{"formula": "cubic Y4MgZnS8", "sg": "F-43m, No. 216", "case": "ε_[111] = -0.75%, uniaxial", "xc": "MACE-MPA-0 (machine-learned potential)", "volume per atom [Å^3/atom]": 24.4}
{"formula": "cubic KLaHfTiO6", "sg": "F-43m, No. 216", "xc": "GGA-PBEsol", "volume per atom [Å^3/atom]": 12.7}
{"formula": "SnCuPF", "sg": "P4/mmm", "xc": "CHGNet 0.3.0 (machine-learned potential)", "volume per atom [Å^3/atom]": 18.2}
{"formula": "cubic Ag3Bi", "sg": "Pm-3m, No. 221", "xc": "PET-OMAD-S (machine-learned potential)", "volume per atom [Å^3/atom]": 19.6}